Compound	Symmetry	System	Theory	Mean distance to the nearest neighbour [Å]	Distance between the film's outermost nuclei [Å]	Shortest distance between two atoms [Å]
half-Heusler ErNiSb	F-43m	(110) surface, 4.4 Å film	GGA-PBEsol	2.525	2.525	2.515